Calculated properties

Crystal & Space group & System & Functional & Remark & Result \\
\hline
tetragonal TaMo2B3O12 & I41/amd, tetragonal & - & r2SCAN+U & - & magnetic moment 0.00 μB per atom \\
orthorhombic Ta2Re4B3 & Ima2, orthorhombic & - & r2SCAN+rVV10, with independent particles & - & film's extinction coefficient k at 248 nm 2.60; film's refractive index n at 248 nm 2.65 \\
hexagonal AgHg3 & P-6m2, hexagonal & - & DFT-LDA & - & density 14.86 g/cm³; energy above competing phases 32 meV/atom; states at Fermi level 0.21 per eV per atom \\
monoclinic V2W2O11 & P21/c, monoclinic & - & r2SCAN+U & - & bulk modulus 51 GPa \\
monoclinic PbTb5Te5 & C2/m, monoclinic & - & r2SCAN+rVV10 & 4f levels left out & calculated band gap 0.00 eV \\
orthorhombic Be2PN3 & Cmc21, orthorhombic & temperature: 300 & r2SCAN meta-GGA & - & lattice thermal conductivity in its best direction at 300 K by the Boltzmann equation in r2SCAN 136.38 W/(m K); mean lattice thermal conductivity with one isotope of each element at 300 K by the Boltzmann equation in r2SCAN 115.28 W/(m K); share of the heat-carrying phonons' scattering that is by four-phonon collisions at 300 K by the Boltzmann equation in r2SCAN 2.8 %; free path beyond which half of the heat is carried at 300 K by the Boltzmann equation in r2SCAN 135.5 nm; lattice thermal conductivity along a at 300 K by the Boltzmann equation in r2SCAN 97.76 W/(m K); lattice thermal conductivity along b at 300 K by the Boltzmann equation in r2SCAN 111.07 W/(m K) \\
hexagonal Y3Zn2Al2Si4 & P63/mmc, hexagonal & - & r2SCAN, with independent particles & - & film's extinction coefficient k at 365 nm 2.65; film's refractive index n at 365 nm 2.97 \\
rhombohedral ScNb2N2 & R-3m, rhombohedral & - & r2SCAN+D4 & - & formation energy -1.51 eV per atom \\